RbCdCl₂Br (P4/mmm, no. 123) | DFT (r2SCAN) | elastic-constant Debye temperature TD: 211.4 K
TlBiS (C2/m, no. 12) | r²SCAN+rVV10 (remark: doubtful: it includes the strain energy of another functional's geometry) | ΔHf: -0.19 eV atom⁻¹